Compound & System & Functional & Remark & Result \\
\hline
amorphous In-Ga-Zn oxide (In:Ga:Zn = 1:1:2) & Zn atom (bonded to 5 O; to 4 O without the defect; 3.99 Å from the defect) at interstitial H (charge -1; as H on metal; nearest metals Ga at 1.6 Å, Zn at 1.9 Å, Zn at 2.3 Å, In at 3.0 Å and Zn at 3.2 Å) & LAK on r2SCAN geometries & such values missed their lab check; a learned potential made the glass; usually not the lowest form at this charge; includes a lasting rearrangement of the glass & ⁶⁷Zn quadrupole coupling C_Q (eQV_zz/h) -26.6 MHz \\
amorphous InGaZnO_x (In/Ga/Zn molar ratio 4/2/3) & Zn atom (bonded to 4 O; 3.10 Å from the defect) at an O vacancy holding one H (charge -1; as H on metal; the missing O was bonded to 1 In, 1 Ga and 2 Zn; nearest metals Zn at 1.6 Å, In at 2.0 Å, In at 2.2 Å, Zn at 2.3 Å and Ga at 3.0 Å) & LAK on r2SCAN geometries & such values missed their lab check; a learned potential made the glass; it may ionize in a larger cell; metals trap two of the electrons, and in HSE06 such forms are almost never as stable as charge +1 & ⁶⁷Zn quadrupole coupling C_Q (eQV_zz/h) 15.8 MHz \\
amorphous Ga-Zn-O with Ga:Zn = 1:5 & Zn atom (bonded to 4 O at 1.93 to 1.97 Å), defect-free, quenched sample 2 & DFT (r2SCAN) & such values missed their lab check; a learned potential made the glass & ⁶⁷Zn quadrupole coupling C_Q (eQV_zz/h) -6.6 MHz; EFG asymmetry parameter η 0.31 \\
amorphous InGaZnO_x (In/Ga/Zn molar ratio 1/1/4) & Zn atom (bonded to 4 O at 1.98 to 2.05 Å), defect-free, quenched sample 3 & LAK on r2SCAN geometries & such values missed their lab check; a learned potential made the glass & ⁶⁷Zn quadrupole coupling C_Q (eQV_zz/h) 13.3 MHz \\